Calculated properties

With one-shot HSE06 on r2SCAN+rVV10 orbitals and geometries, we obtain for a free-standing (010) film of 6 cation layers cut from polar orthorhombic (Pca21) ZrO2 (polar axis c, with 4 H2O taken up on each face per 27 Å² cell) (remark: not checked against measurements; some molecules are loosely bound and turn easily; sensitive to the arrangement of H; the k-mesh can miss a band edge) an ionisation energy I measured to the upper of the slab's two vacuum levels of 8.50 eV, an ionization energy (IE) on the side with the lower vacuum energy of 7.04 eV, an electron affinity of the surface with the higher vacuum level of 2.83 eV, an electron affinity χ at the face with the lower vacuum level of 1.37 eV and a calculated band gap (counting any surface states) of 5.7 eV.

Calculations on a slab model of the monoclinic Hf0.5Zr0.5O2 (001) surface (P21/c, free-standing, 6 cation layers) (Hf/Zr in alternate layers, double-sided adsorption, 1 H2O per side, cell area 27 Å²) with HSE06 on r2SCAN+rVV10 geometries (remark: this method missed its lab check; sensitive to the arrangement of H; the k-mesh can miss a band edge) yield an ionization energy from the bulk VBM at the surface with the higher vacuum level of 7.86 eV and an ionization energy (IE) from the bulk VBM to the lower of the two faces' vacuum levels of 7.76 eV.

Calculations on a slab model of the monoclinic HfO2 (010) surface (P21/c, free-standing, 4 cation layers) (clean slab) with r2SCAN+rVV10 (remark: the same calculation in HSE06 missed its lab check; it may have no barrier to the lower form; only metastable; the k-mesh can miss a band edge) yield an IP (bulk VBM, average of both sides) of 8.14 eV.

With one-shot HSE06 on r2SCAN+rVV10 orbitals and geometries, we obtain for a substrate-free film with 6 layers of cations cut parallel to (001) from a theta-phase Al2O3 crystal (C2/m) (planes indexed in a 11.8 × 2.9 × 5.6 Å lattice, (2×1) surface mesh, loading of 1 H2O/34 Å² on each face) (remark: not checked against measurements; sensitive to the arrangement of H; the k-mesh can miss a band edge) an IP (average of both sides) of 7.39 eV, an electron affinity χ (two-surface average) of 1.94 eV and a calculated band gap (counting any surface states) of 5.5 eV.